First-principles data

Compound; Space group; Functional; Result
Y6MnS8; Fm-3m; r2SCAN meta-GGA; electronic density of states at the Fermi level N(EF) 0.24 per eV per atom
cubic Cu1 Mg1 Pd1 Sn1; No. 216; r2SCAN meta-GGA; formation energy from the elements -0.36 eV/atom